First-principles data

amorphous Si29.6Sr5.6O64.8 by r2SCAN+rVV10 (remark: a learned potential made the glass; this method failed its lab check; its conductivities tend to be low) => Allen-Feldman thermal conductivity at 100 K 0.379 W/mK, Allen-Feldman thermal conductivity at 150 K 0.519 W/mK, Allen-Feldman thermal conductivity at 200 K 0.618 W/mK, Allen-Feldman thermal conductivity at 250 K 0.690 W/mK, Allen-Feldman thermal conductivity at 400 K 0.823 W/mK, Allen-Feldman thermal conductivity at 500 K 0.872 W/mK
amorphous Ni49Fe40Hf11 by r2SCAN meta-GGA (remark: a learned potential made the glass) => harmonic c_V at 100 K 0.209 J/(g K), harmonic c_V at 150 K 0.272 J/(g K), harmonic c_V at 200 K 0.302 J/(g K), harmonic c_V at 250 K 0.319 J/(g K), harmonic c_V at 300 K 0.329 J/(g K), harmonic c_V at 400 K 0.339 J/(g K)